Calculated properties

## O vacancy in the interfacial region of orthorhombic Hf0.5Zr0.5O2(100) on amorphous SiO2, d = 1.8 Å from interface 2, in the o-Hf0.5Zr0.5O2 region
DFT (r2SCAN) results
remark: one site in one model; a metastable level in HSE06; the same calculation in HSE06 missed its lab check
Fermi energy, from the orthorhombic Hf0.5Zr0.5O2 VBM, at which charge states 0 and -1 are equally stable: 4.15 eV
Fermi energy, from the orthorhombic Hf0.5Zr0.5O2 VBM, at which charge states -1 and -2 are equally stable: 4.10 eV

## interstitial O near the interface of orthorhombic Hf0.5Zr0.5O2(100) on amorphous Al2O3, 0.6 Å into the orthorhombic Hf0.5Zr0.5O2 from interface 1, bonded to 1 Al + 1 Hf + 1 O + 1 Zr at charge +2, bonded to 1 Al + 1 Hf + 1 Zr at charge -2
DFT (r2SCAN) results
remark: one site in one model; a metastable level in HSE06; the same calculation in HSE06 missed its lab check
Fermi energy, from the orthorhombic Hf0.5Zr0.5O2 VBM, at which charge states +1 and 0 are equally stable: 0.45 eV